First-principles data

Crystal; Symmetry; Case; Method; Remark; Result; experiment
CdBr2; -; sheet; HSE06; -; "computed largest spacing between adjacent energy levels near the Fermi level 4.462 eV; computed E_gap (HOMO-LUMO) 4.462 eV"; -
ordered Ga0.25Al0.75N; P-43m, no. 215; Se dopant on a N site (Se_N), 1/16 substitution; r²SCAN; doubtful; "net magnetic moment of the simulation cell (spin only) 0.156 μ_B; maximum site-projected spin moment 0.013 μ_B"; -
Zr4C3N; Pm-3m, no. 221; -; PBEsol; -; "mass density 6.900 g/cc; mean nearest-neighbour distance 2.320 Å; a 4.639 Å; average distance d_avg from N to the 6 nearest atoms 2.320 Å; average distance d_avg from C to the 6 nearest atoms 2.320 Å"; -
ordered GaSe0.5S0.5; -; neutral Ga-on-Se antisite (Ga_Se) in a sheet, supercell size: 36 atoms, reference: pure elements; PET-OMat-S (machine-learned potential); -; formation energy 3.04 eV; -
Co; -; (0001)-oriented slab, ~12 Å thick, outermost Co replaced by Ir; PBEsol; -; net spin moment 1.19 μB per atom; -
Ga3Lu; Pm-3m, no. 221; neutral Ga interstitial (Ga_i), Lu-rich limit, 32-atom supercell; SCAN; doubtful: it includes the strain energy of another functional's geometry; formation energy 1.60 eV; -
ZnSe; -; -; PBE+D3(BJ); -; highest phonon frequency at q = 0 for the cell used in the calculation 237.7 cm-1; -
HfPt2Se6; P-3m1; neutral O interstitial, 36-atom cell; r²SCAN+rVV10; -; DOS within ~0.4 eV of E_F 0.122 states/eV per atom; -
MgSiO3; C2/m; -; WC; doubtful: it includes the strain energy of another functional's geometry; heat of formation -2.68 eV/atom; MgSiO3 (enstatite, Pbca): formation enthalpy = -1550 kJ/mol (298 K)
In3P2As; I4/mmm, no. 139; Al dopant on an In site (Al_In) (next to 1 As and 5 P), 1/15 substitution; r²SCAN; -; DOS within ~0.4 eV of E_F 0.436 states/eV per atom; -
anti-CdI2-type Ti2O (11-20); P-3m1, no. 164; thickness t = 4.5 Å; PBE; -; vacuum work function 3.28 eV; -
MoNbCN; P3m1, no. 156; O dopant on a C site (O_C), doped with 25% oxygen; PW91; -; DOS within ~0.4 eV of E_F 0.423 states/eV per atom; -